Computed values

rev-vdW-DF2 run on orthorhombic palladium boride (Pd2B) in Pnnm, no. 58 finished: shortest B-B distance = 3.142 Å, shortest B-Pd distance = 2.115 Å, shortest Pd-Pd distance = 2.834 Å